Computed values

Calculations on Ti10VBi5 (I422) with r²SCAN yield a magnetic moment of 0.00 μB/atom.

With the study of doping limits (r2SCAN, against HSE06's band edges), we obtain for N-phase sodium niobate an EF − EV at the p-type doping limit of 1.63 eV and an n-type doping limit below the CBM of -0.14 eV.

With r2SCAN+rVV10, we obtain for Li5InSe4 (P21/m) a magnetic moment of 0.00 μB/atom.

Calculations on SrO2 (I4/mmm) with a learned potential, on slabs that it relaxed and DFT didn't yield an average surface energy of the equilibrium crystal shape from slabs relaxed with a machine-learned potential rather than DFT of 0.53 J/m2, an area fraction of the dominant facet family in the Wulff shape (MLIP-relaxed slabs, no DFT relaxation) of 51 %, a flatness of the equilibrium crystal shape from slabs relaxed with a machine-learning potential rather than DFT of 1.921, an elongation of the equilibrium crystal shape from slabs relaxed with a machine-learned potential rather than DFT of 1 and a sphericity Ψ of the Wulff construction from slabs optimized with a machine-learned interatomic potential and not with DFT of 0.77.

Calculations on Ag8Cd3Zn12Ga8SnS32 (P1) with r2SCANh yield a calculated SOC-corrected band gap of 2.05 eV, a ρ_calc of 4.48 g/cm3 and an energy above the lowest-energy combination of other phases of 26 meV/atom.

With HSE06, we obtain for LaPS (Pnma) an E_form of -1.85 eV atom⁻¹.

Calculations on the scandium chromite (01-12) surface (R-3) (on: cation) with r²SCAN (remark: with the H2O split) yield an E_ads (H2O, metal/metalloid ion site) of -1.41 eV and a cation-site adsorption energy of H2O relative to that of NH3 of -0.12 eV.

Calculations on the Sr2PdIn6 (20-21) surface (P-3m1) with r²SCAN yield a surface energy γ of 0.57 J/m2.

With an optimally tuned hybrid (PBE-based, with a spin-orbit correction), we obtain for Ba2CuO2Cl (R-3m) a calculated Eg,dir − Eg,fund (OT hybrid functional) of 0.00 eV.

Calculations on Ac3Cu (Pnma) with r²SCAN yield an E_form of -0.06 eV atom⁻¹.

With r2SCAN, quasi-harmonic to first order, we obtain for indium titanate (Pnma) a r²SCAN orientation-averaged coefficient of linear thermal expansion at room temperature of 6.2 ppm/K, a mean linear CTE (300–1000 K, r2SCAN) of 7.5 ppm/K, an average Grüneisen parameter at room temperature (r2SCAN) of 1.22 and a thermal pressure coefficient αK_T at room temperature calculated with r²SCAN of 3.29 MPa/K.

Calculations on TiFe6Ga6 (Immm) with r²SCAN yield a shear modulus G of 76 GPa and a Young's modulus of 190 GPa.

Calculations on CaZn2As2 (P-3m1) with r²SCAN yield a magnetic moment of 0.00 μB/atom.

With r²SCAN, we obtain for WC-type niobium nitride (face: (0 0 1)) an E_surf of the energetically most favourable (001) termination of 3.43 J/m2 and a (001) work function for the energetically most favorable termination of 5.49 eV.

Calculations on rock-salt CrN (Fm-3m) with the RPA on formation and cohesion (on r2SCAN's orbitals) yield a compound formation energy from RPA total energies of -0.63 eV atom⁻¹ and an E_coh (RPA) of 4.83 eV atom⁻¹. Measurements on it find a formation enthalpy of -123.1 kJ/mol (298 K) and a cohesive energy of 5.15 eV per atom (rock-salt).

With RPBE, we obtain for the niobium monoxide (100) surface (Pm-3m) an energy of hydrogen adsorption with the revised Perdew–Burke–Ernzerhof (RPBE) functional of -0.46 eV, a RPBE adsorption energy of OH of -1.489 eV and a RPBE adsorption energy difference ΔE_H − ΔE_OH of 1.03 eV.

Calculations on AlPO4 (I-4) with r2SCAN+rVV10 yield a ρ_calc of 2.28 g/cm3, an energy above the lowest-energy combination of other phases of 21 meV/atom and a cohesive energy of 5.98 eV atom⁻¹. As measured, AlPO4 (phase not stated) has a density of 2618 kg/m³ (single crystal).

With HSE06, as a correction to r2SCAN+rVV10, we obtain for the (110) surface of MgS (F-43m) an ionisation energy calculated with HSE06 of 7.22 eV and a HSE06 electron affinity of the most stable surface of 2.65 eV.

Calculations on Zr2GaN (P63/mmc) with HSE06 yield a magnetic moment of 0.00 μB/atom.

With r²SCAN, we obtain for the (111) surface of ScAg2Sn (P4/mmm) a surface energy γ of 0.89 J/m2.

Calculations on ordered In0.875Al0.125As (F-43m) with HSE06+D3 yield an E_form of -0.31 eV atom⁻¹.

Calculations on ZrRh36Sn23 (R3) with r²SCAN yield a ρ_calc of 10.14 g/cm3, an energy above the lowest-energy combination of other phases of 88 meV/atom, a cohesive energy of 4.97 eV atom⁻¹ and an electronic DOS g(EF) of 0.28 per eV per atom.

With r²SCAN, we obtain for the CsGaTe2 (010) surface (C2/c) a r2SCAN-calculated energy of nondissociative adsorption of CH4 of -0.08 eV.

Calculations on AcGaN (P4/nmm) with r²SCAN yield a ρ_calc of 8.54 g/cm3, an energy above the lowest-energy combination of other phases of 152 meV/atom, a cohesive energy of 4.62 eV atom⁻¹ and an electronic DOS g(EF) of 0.27 per eV per atom.

With r²SCAN, we obtain for the (21-34) surface of Ti8O13 (R-3) a surface energy γ of 0.87 J/m2.

With HSE06, we obtain for NbV3O8 (P2/m) a calculated direct band gap of 1.93 eV, a ρ_calc of 4.96 g/cm3 and an energy above the lowest-energy combination of other phases of 28 meV/atom.

Calculations on pyrite-type CdSe2 (Pa-3) with r2SCAN+rVV10 yield a mean atomic volume of 24.4 A^3/atom.

With r2SCAN+rVV10, we obtain for Cu2CdSnTe3Se (Cm) a mean atomic volume of 28.3 A^3/atom.

With r²SCAN, we obtain for Pr3ErO6 (R-3) a ρ_calc of 6.76 g/cm3 and an energy above the lowest-energy combination of other phases of -6 meV/atom.

With learned potential, on a structure that it relaxed and DFT didn't, we obtain for the ordered Hf0.5Zr0.5 (10-11) surface (P-6m2) an adsorption energy of CO predicted by a machine-learned interatomic potential on its own optimized structure, with no DFT optimization of -3.78 eV.

With r²SCAN, we obtain for MgBeO2 (I-42d) an E_form of -2.83 eV atom⁻¹.

Calculations on the SrAu2Zn9 (211) surface (I41/amd) with r²SCAN yield a surface energy γ of 1.09 J/m2.